monoclinic ordered W<sub>0.6</sub>Mo<sub>0.4</sub>S<sub>1.4</sub>Se<sub>0.6</sub> [Cm], atomically thin sheet, number of layers: 2 / HISS+SOC / mean electron effective mass: 0.30 m_e
CaZn2Bi2 [P-3m1], (10-11) surface, 10.4 Å film / LDA (remark: doubtful: the gap is so narrow that the bands may be crossed or inverted) / calculated band gap: 0.14 eV
tetragonal C4 Cr1 Ta4 [I4/m] / GAM / density of states within about 0.4 eV of the Fermi level: 0.383 states/eV per atom
GdPd2GaSi2 [Cmmm] / PBEsol / density of states within about 0.4 eV of the Fermi level: 0.523 states/eV per atom / spin polarisation near the Fermi level: -43.37 % / shear modulus (Hill average): 59.96 GPa / Young's modulus (Hill average): 156.7 GPa / highest zone-centre vibration of the computed cell: 381.4 cm⁻¹ / largest spin moment on one atom: 6.952 μB
Co1 Ti2, film, in (001) orientation,, around 10 Å thick, {100} surface in the parent cubic setting, substitutional Nb on the outermost Ti sites / r2SCAN (remark: doubtful) / work function: 4.26 eV
WMn2Ga [Fm-3m] / PBEsol / lattice constant a: 5.853 Å
monoclinic Hg1 In9 Ti4 [Pm], middle dopant–dopant configuration / r2SCAN / shortest distance between the two Hg atoms: 4.235 Å
rhombohedral Ga4 Ir2 Sc1 [R-3m], (0001) slab, film 6.9 angstroms in thickness / PBEsol / surface energy: 1.47 J/m2
hexagonal Cu1 Ni1 [P6<sub>3</sub>/mmc], neutral Cu vacancy (VCu), copper-rich, 36 atoms/cell / HSE06 (remark: doubtful: it includes the strain energy of another functional's geometry) / formation energy: 1.04 eV
tetragonal Pd1 Rh1 Y2 [P4/mmm], Li at the Pd position (LiPd), on 1 of 8 sublattice sites / r2SCAN+rVV10 / density of states within about 0.4 eV of the Fermi level: 0.544 states/eV per atom
orthorhombic Hg3 S1 Te2 [Imm2], (100) slab, film 4.5 angstroms in thickness / r2SCAN+D4 / electron affinity: 3.79 eV
Ba2SrS3 [Immm], (100) surface, 11.0 Å film / r2SCAN+D4 / calculated band gap: 2.13 eV
monoclinic ordered Hf<sub>0.5</sub>Zr<sub>0.5</sub>SSe [C2/m], atomically thin sheet, number of layers: 2 / SCAN+rVV10 / electron affinity: 5.20 eV
Ge3Si8C [P3m1], Sn substituting for Si (site 5 of 8), 1 in 32 / PET-OMAD-S (machine-learned potential) / substitution energy: 0.83 eV
KSr2RuO5 [Immm] / HSE06 (remark: not the ground state) / net magnetic moment: 0.33 μB/atom
Pd2SeS3 [P21] / HISS / calculated widest gap near the Fermi level: 1.647 eV / calculated gap between filled and empty levels: 1.647 eV
hexagonal Ag1 In3 Rh2 Y3 [P-62m] / MN15-L / density of states within about 0.4 eV of the Fermi level: 0.582 states/eV per atom
tetragonal Ba1 Pd1 Rh1 Sb2 [P4/nmm], (100) slab, film 9.4 angstroms in thickness / r2SCAN+D3(BJ)+SOC / work function: 3.81 eV
tetragonal ordered In<sub>0.25</sub>Ga<sub>0.25</sub>Al<sub>0.5</sub>N [P-42c], neutral Ga vacancy (VGa), supercell size: 32 atoms, reference: pure elements / HSE06 (remark: doubtful: it includes the strain energy of another functional's geometry) / formation energy: 8.22 eV
Ta6Ru5Rh, (100) film, about 12 Å thick ({110} on the underlying tetragonal axes), with Co for the outermost Ru / HSE06 / density of states within about 0.2 eV of the Fermi level: 0.562 states/eV per atom
monoclinic Ca2 Ge2 P2 Pd3 Rh1 [C2] / MACE-MPA-0 (machine-learned potential) / formation energy: -0.81 eV/atom
Ti3NiGe2Si2 [Pm], Mn substituting for Ni, 1 in 4 / MACE-MPA-0 (machine-learned potential) / substitution energy: 0.22 eV
monoclinic Ag1 In1 Se3 Zn1 [Cm], Hg at the In position (HgIn), on 1 of 6 sublattice sites / r2SCAN / lattice constant a: 13.96 Å / lattice constant b: 4.114 Å / lattice constant c: 6.056 Å / mean distance from the doped site to its 4 nearest neighbours: 2.663 Å / change in volume per atom: -0.185 %
hexagonal La2O3 [P-3m1], Eu substituting for La, 1 in 18 / HSE06+SOC / calculated gap between filled and empty levels: 3.498 eV / net spin moment of the cell: 5.949 μB / largest spin moment on one atom: 5.862 μB / largest orbital moment on one atom, in size: 1.224 μB
MnCoP6 [C2/m], neutral Mn vacancy, 32-atom cell / PBEsol+DMFT / largest lasting moment of a d shell in the paramagnet: 2.331 μB / largest instantaneous moment of a d shell: 2.746 μB
tetragonal Al1 Ca1 Si1 [I4<sub>1</sub>md], (100) slab, film 12.6 angstroms in thickness / PBEsol / work function: 3.69 eV
triclinic ordered In<sub>0.625</sub>Ga<sub>0.375</sub>As<sub>0.5</sub>Sb<sub>0.5</sub> [P1], neutral Ga-on-In antisite defect (GaIn) (site 2 of 5), supercell size: 32 atoms, reference: pure elements / HSE06 (remark: doubtful: it includes the strain energy of another functional's geometry) / formation energy: -0.16 eV
GdPt2Si2 [P4/nmm], (100) surface, 8.3 Å film / BEEF-vdW (remark: doubtful: it includes the strain energy of another functional's geometry) / surface energy: 1.27 J/m2
L12 Pt3Ag [Pm-3m], Sr substituting for Ag, 1 in 8 / HSE06 / density of states within about 0.4 eV of the Fermi level: 0.666 states/eV per atom
orthorhombic Al1 Hf3 N1 [Cmcm], Mo at the Hf position (MoHf) (14-fold site), on 1 of 18 sublattice sites / PBEsol / density of states within about 0.4 eV of the Fermi level: 0.519 states/eV per atom
In2BiS [Fddd] / PBEsol / volume: 26.0 Å³/atom
tetragonal Br2 Cl4 Cs2 Ru1 [I4/mmm] / PBEsol+SOC / density of states within about 0.4 eV of the Fermi level: 0.455 states/eV per atom / largest spin moment on one atom: 1.365 μB / largest orbital moment on one atom, in size: 0.242 μB